substitutional Sb on the S site in freestanding GaS monolayer was studied in r²SCAN+rVV10 (remark: not checked against measurements), where its neutral formation energy referenced to solid Sb and α-S equals 2.89 eV. SiFN(CH3)2(ads) → N(CH3)2(ads) + SiF(ads) on C54-TiSi2(131), Si/Ti-terminated, Miller indices referred to axes a < b < c was studied in rev-vdW-DF2, where its N-Si bond length in the transition state (breaking bond) equals 2.45 Å, its abs(ν_imag) at the TS, rigid slab equals 127 cm⁻¹, its net atomic Bader charges summed over the adsorbate in the transition state equals -0.57 e and its change in forward activation energy on including zero-point energy equals -0.04 eV.